First-principles data

We ran r²SCAN on Mg3Hf5O13 (P-1) and found that its shear modulus of elasticity is 86 GPa and its E is 221 GPa.
We ran r2SCAN+rVV10 on GdIn17As6Se36 (P1) and found that its bulk modulus is 29 GPa.
We ran r2SCAN+U on K2FeGeSi2O9 (P-1) and found that its average volume per atom is 13.0 Å^3/atom.
When CaGaAlSi (P-3m1) (ion: Ga, by: vacancy, directions: 1) is calculated with r2SCAN (on a learned potential's structures, which DFT didn't relax again where its forces were small, with any size correction from that potential's own relaxations) (remark: here with no correction for the supercell's size), the migration energy for vacancy-mediated Ga diffusion along the most favorable pathway is 0.38 eV.
We ran r²SCAN on Sc2ThN3 (P-3m1) and found that its density is 7.57 g/cc, its energy relative to competing phases is 147 meV atom⁻¹, its cohesive energy per atom is 6.61 eV atom⁻¹ and its density of states at the Fermi level is 0.24 per eV per atom.
We ran r²SCAN on NaCoP (P4/nmm) and found that its bulk modulus is 62 GPa.
When a (1-10)-oriented surface of Ni7PdSi8 (P-1) (nonmagnetic calculation) is calculated with r²SCAN, the surface energy per unit area is 1.76 J m⁻².
We ran r²SCAN on Ce2ZrO6 (C2/c) and found that its average volume per atom is 12.7 Å^3/atom.